1. initially bare Al(111), then modified (added H: 1.2 per nm²), recoil ejection of AlH from the surface, kick along the outward normal to the group AlH as a whole, which has 9 Al-Al and 2 H-Al bonds to the surface and whose Al lies 0.86 Å below the highest atom, 0.83 nm² cell at 0 K: DFT-r2SCAN (remark: this method missed its lab check on differences between elements' cohesive energies) frozen-atom removal energy (to take neutral AlH far away with every atom frozen) 3.54 eV
2. (-111) surface of monoclinic HfO2, originally clean, then dosed with 10.7 HCl per nm², recoil ejection of HCl from the surface, 1.31 nm² cell at 0 K, HCl (no covalent bonds to the surface, Cl 2.95 Å under the highest atom) kicked as a whole along the outward normal: PBEsol on r2SCAN geometries (remark: not checked against measurements) frozen-atom removal energy (to take neutral HCl far away with every atom frozen) 0.37 eV
3. initially clean TiN(100) with 11.2 H atoms added per nm², recoil ejection of NH3 from the surface, COM kick to NH3 along the outward normal, 1 N-Ti bond to slab, group's N at depth 0.49 Å from topmost atom, A_cell = 0.71 nm², T = 0 K: r2SCAN+rVV10 on r2SCAN geometries (remark: not checked against measurements) frozen-atom removal energy (to take neutral NH3 far away with every atom frozen) 1.34 eV
4. initially bare Mo(100), then modified (added N: 7.6 per nm²), recoil ejection of Mo from the surface, kick along the outward normal to the Mo atom, which has 9 Mo-Mo and 4 Mo-N bonds to the surface and lies 0.35 Å below the highest atom, 0.79 nm² cell at 0 K: r2SCAN+rVV10 on r2SCAN geometries (remark: the same calculation in r2SCAN missed its lab check on differences between elements' cohesive energies) frozen-atom removal energy (to take neutral Mo far away with every atom frozen) 7.93 eV
5. initially bare Ge(100), with buckled dimers (p(2×2)), then modified (added F: 1.6 per nm²), recoil ejection of F from the surface, kick along the outward normal to the F atom, which has 1 F-Ge bond to the surface and is outermost, 1.28 nm² cell at 0 K: PBEsol on r2SCAN geometries (remark: the same calculation in r2SCAN missed its lab check on differences between elements' cohesive energies) frozen-atom removal energy (to take neutral F far away with every atom frozen) 5.16 eV
6. initially bare Si(100), with buckled dimers (p(2×2)), then modified (added HBr: 0.8 per nm²), recoil ejection of SiBr from the surface, kick along the outward normal to the group SiBr as a whole, which has 3 Si-Si bonds to the surface and whose Si lies 2.09 Å below the highest atom, 1.18 nm² cell at 0 K: PBEsol on r2SCAN geometries (remark: the same calculation in r2SCAN missed its lab check on differences between elements' cohesive energies) frozen-atom removal energy (to take neutral SiBr far away with every atom frozen) 6.30 eV
7. a-SiO2 with free OH (reconstructed) + 0.7 HF nm⁻², recoil ejection of SiF(OH) from the surface, outward momentum normal to the surface imparted to the entire SiF(OH) moiety, attached via 2 Si–O bonds with its Si lying 1.39 Å beneath the topmost atom, 1.45 nm² simulation cell, 0 K: PBEsol on r2SCAN geometries (remark: not checked against measurements; a learned potential made the glass) frozen-atom removal energy (to take neutral SiF(OH) far away with every atom frozen) 11.06 eV